Computed values

transition-state theory on RPBE with r2SCAN+rVV10's prefactor run on single gallium atom on the (111) face of iridium (remark: the same calculation in r2SCAN+rVV10 missed its lab check on barriers) finished: rate per path of hopping in the easiest direction (25 °C) = 6.8e+10 s⁻¹
transition-state theory on RPBE with PBEsol's prefactor run on single Co adatom on Pt(111) covered by one pseudomorphic Ru layer (remark: not checked against measurements; the added element's arrangement is assumed) finished: rate per path of hopping in the easiest direction (25 °C) = 1.6e+07 s⁻¹, rate per path of hopping in the easiest direction (100 °C) = 1.9e+08 s⁻¹, rate per path of hopping in the easiest direction (250 °C) = 3.3e+09 s⁻¹, rate per path of hopping in the easiest direction (400 °C) = 1.6e+10 s⁻¹
transition-state theory on RPBE with r2SCAN+rVV10's prefactor run on single osmium atom on the (100) face of copper (remark: the same calculation in r2SCAN+rVV10 missed its lab check on barriers) finished: rate per path of hopping in the easiest direction (25 °C) = 3.8e-05 s⁻¹, rate per path of hopping in the easiest direction (100 °C) = 0.096 s⁻¹, rate per path of hopping in the easiest direction (250 °C) = 730 s⁻¹, rate per path of hopping in the easiest direction (400 °C) = 100000 s⁻¹
transition-state theory on PBEsol run on a single Nb adatom on Rh(111) (remark: the same calculation in r2SCAN+rVV10 missed its lab check on barriers) finished: rate per path of hopping in the easiest direction (25 °C) = 680000 s⁻¹, rate per path of hopping in the easiest direction (100 °C) = 1.5e+07 s⁻¹, rate per path of hopping in the easiest direction (250 °C) = 4.8e+08 s⁻¹, rate per path of hopping in the easiest direction (400 °C) = 3.3e+09 s⁻¹
transition-state theory on RPBE run on single rhenium atom on the (111) face of aluminum (remark: the same calculation in r2SCAN+rVV10 missed its lab check on barriers; the adatom is metastable, as it's lower once it enters or rearranges the surface; functionals disagree on its spin; the prefactor is assumed, and may be tenfold off) finished: rate per path of hopping in the easiest direction (25 °C) = 2.9e+08 s⁻¹, rate per path of hopping in the easiest direction (100 °C) = 2.7e+09 s⁻¹, rate per path of hopping in the easiest direction (250 °C) = 3.7e+10 s⁻¹, rate per path of hopping in the easiest direction (400 °C) = 1.7e+11 s⁻¹
transition-state theory on RPBE with r2SCAN+rVV10's prefactor run on a single Cu adatom on Au(111) under 1.5% of biaxial tension (remark: not checked against measurements; only a scale, as the barrier is under 3 kT) finished: rate per path of hopping in the easiest direction (100 °C) = 1.5e+11 s⁻¹, rate per path of hopping in the easiest direction (250 °C) = 3.4e+11 s⁻¹, rate per path of hopping in the easiest direction (400 °C) = 5.5e+11 s⁻¹
transition-state theory on PBEsol run on single silicon atom on the (100) face of molybdenum (remark: the same calculation in r2SCAN+rVV10 missed its lab check on barriers) finished: rate per path of hopping in the easiest direction (25 °C) = 2.7e-14 s⁻¹, rate per path of hopping in the easiest direction (100 °C) = 5.5e-09 s⁻¹, rate per path of hopping in the easiest direction (250 °C) = 0.0065 s⁻¹, rate per path of hopping in the easiest direction (400 °C) = 15 s⁻¹